Simulation summary

| formula | symmetry | functional | computed min. direct gap [eV] |
|---|---|---|---|
| NbS2Cl2 | C2/m | vdW-DF3-opt2 | 1.32 |